* bare tetragonal SrTiO3(001), SrO-ended, ordered monolayer of the carboxylic acid C19H38O2 (R-COOH → RCOO* + H*, R = octadecyl, H* on a surface anion), 3.3 molecules per square nanometre, with 1 in the computational cell: rev-vdW-DF2 (remark: this kind of calculation missed its lab check; such changes were mostly too negative) work function shift relative to the uncoated surface, from the vacuum potential step in the absence of band bending 1.49 eV